Simulation summary

amorphous InGaZnO4 of low density (5.24 g/cm³), O atom (of a hydroxyl; neighbours Ga at 1.88 Å (which has 4 O), Zn at 2.17 Å (4 O); H at 0.972 Å; 0.97 Å from the defect) at interstitial H (charge +1; as a hydroxyl; nearest metals Ga at 2.4 Å, Zn at 2.7 Å, Zn at 2.9 Å, Zn at 2.9 Å and Ga at 3.1 Å), 1 eV broadening, energy scale calibrated to ZnO's measured peak by r2SCAN with a full core hole (remark: such values missed their lab check; a learned potential made the glass) -> O K-edge onset energy (σ = 0.25 Mb) 533.55 eV, normalized first moment of the O K-edge XAS spectrum over 528–548 eV 539.21 eV, O K-edge XAS peak position (only peak) 536.8 eV